Simulation summary

We ran HSE06 on r2SCAN geometries on a Zn atom (bonded to 4 O; 3.66 Å from the defect) at an O vacancy holding one H (charge +1; as H on metal; the missing O was bonded to 1 Ga and 3 Zn; nearest metals Ga at 1.8 Å, Zn at 1.9 Å, Zn at 2.9 Å, Zn at 3.1 Å and Ga at 3.3 Å) in amorphous InGaZnO4 (cooled at 3 K/ps) (remark: such values missed their lab check; a learned potential made the glass; includes a lasting rearrangement of the glass) and found that its C_Q (e²qQ/h) of ⁶⁷Zn is 11.1 MHz.

When the reaction Cl* + H* → HCl(g) (recombinative desorption) at neighbouring atoms of two dimers in one row (Si-Cl and Si-H) on otherwise clean Si0.25Ge0.75(001)-2×1 (2.51 nm² cell) is calculated with transition-state theory on HSE06-D3(BJ)//r2SCAN+rVV10 (remark: r2SCAN+rVV10 missed its lab check on barriers; one random arrangement of the alloy; the products lie above the transition state; the saddle may be that of another motion), the log k (base 10, s⁻¹), 300 °C is -5.4, the log k (base 10, s⁻¹), 400 °C is -2.5 and the log k (base 10, s⁻¹), 500 °C is -0.2.

We ran one-shot HSE06 on r2SCAN+rVV10 orbitals and geometries on an unsupported 6-cation-layer HfO2 (010) slab cleaved from the monoclinic P21/c phase (ε∥ = -1.5% (biaxial), no surface passivation) (remark: not checked against measurements; the k-mesh can miss a band edge) and found that its two-surface average ionization energy (IE) is 9.22 eV, its electron affinity averaged over both surfaces is 3.58 eV and its calculated band gap (counting any surface states) is 5.65 eV.

We ran r2SCAN+rVV10 on Hf0.5Zr0.5O2:Gd (Pca2₁, 6.25% cation-site substitution, 1.56% of O sites vacant for charge balance) (film orientation (001), -3% biaxial strain, Hf15Zr15Gd2O63 simulation cell, one quasi-random structure) and found that its effective coordination of Gd atoms is 6.4, its mean Gd bond length is 2.273 Å, its effective coordination of Hf atoms is 6.7, its mean Hf bond length is 2.108 Å, its effective coordination of Zr atoms is 6.6 and its mean Zr bond length is 2.118 Å.

When the reaction ZnFBr(g) + e⁻ → ZnF⁺(g) + Br(g) + 2e⁻ is calculated with r2SCAN-D4//ωB97X-D3(BJ) (remark: not checked against measurements), the 0 K thermochemical threshold energy is 13.51 eV.

When a free-standing (100) film of 6 cation layers cut from θ (C2/m) Al2O3 (indexed on a 11.8 × 2.9 × 5.6 Å cell, 2×1 cell, with 1 NH3 taken up on each face per 33 Å² cell) is calculated with LDA on r2SCAN+rVV10 geometries (remark: not checked against measurements), the E_surf (mean of both faces, relative to the crystal and free NH3 at 0 K) is 0.37 J m⁻², the 0 K formation energy E_f relative to bulk corundum (R-3c) and NH3(g) is 190.2 meV per cation, the energy of the crystal that it was cut from relative to the bulk α (corundum, R-3c) phase is 127.8 meV per cation and the integral adsorption energy per NH3, starting from the uncovered film (negative for exothermic uptake) is -1.108 eV.

When a Cl atom (bonded to 3 Mo of the surface) of the adsorbed product of the step HfCl4 → HfCl3* + Cl* on clean Mo(110) (adsorption density 0.89 nm⁻²) is calculated with RPBE ΔSCF on r2SCAN+rVV10 geometries (remark: not checked against measurements; the product may have lower forms), the Cl 2p3/2 binding energy shift relative to Cl bonded to Hf in gas-phase HfCl4 (work function of the adsorbate-free surface added) is -2.16 eV.

When a 6-atom Mo cluster on the bare ZrN(100) surface (lowest-lying isomer found, unreacted with the support) is calculated with DFT (PBEsol) (remark: the same calculation in r2SCAN+rVV10 missed its lab check), the binding energy per atom relative to isolated adatoms (positive = bound) is 1.74 eV, the energy cost of splitting off one atom as an isolated adatom is 2.08 eV, the energy per metal atom referenced to the bulk phase of the metal is 1.76 eV, the cluster binding energy per atom with respect to atoms in vacuum (> 0 if bound) is 5.36 eV, the fragmentation energy into adsorbed clusters of 4 and 2 atoms is 1.88 eV and the fragmentation energy into adsorbed clusters of 3 and 3 atoms is 3.30 eV.